{"compound": "HT-clinoenstatite MgSiO3(001)", "system": "4.9 Å film", "method": "r²SCAN", "specific surface energy [J/m^2]": 1.22}
{"compound": "GaAlPSb", "space_group": "P3m1, trigonal", "method": "PBEsol", "remark": "doubtful", "elastic modulus C44 [GPa]": 27.72, "Poisson's ratio (Voigt–Reuss–Hill average)": 0.282, "empirical-model Hv [GPa]": 4.818, "aggregate compressional wave velocity VP [km/s]": 4.984, "aggregate shear-wave velocity VS [km/s]": 2.748, "Debye temperature (elastic) [K]": 313.9}
{"compound": "Mg3Zn2O5", "space_group": "R-3m, rhombohedral", "system": "neutral oxygen monovacancy (next to 6 Mg), 40-atom cell", "method": "PBE0", "remark": "doubtful", "theoretical widest gap in the density of states around EF [eV]": 1.989}
{"compound": "SnGe3(11-20)", "space_group": "R3m, rhombohedral", "system": "6.3 Å film, hydrogen-capped", "method": "r2SCAN+rVV10", "CBM depth below vacuum [eV]": 3.48}